WSi2 in I4/mmm, Si on W's site / RPBE + dilute-defect thermodynamics (remark: not checked against measurements; may not be converged with the cell's size) / apparent activation energy of defect formation at 300 °C in the perfectly stoichiometric compound 3.62 eV / effective defect formation energy E<sub>f</sub>,eff from the local Arrhenius slope of concentration at 300 °C, off-stoichiometric with 0.2 at.% excess Si 1.04 eV / effective defect formation energy E<sub>f</sub>,eff from the local Arrhenius slope of concentration at 300 °C, off-stoichiometric with 0.2 at.% excess W 8.35 eV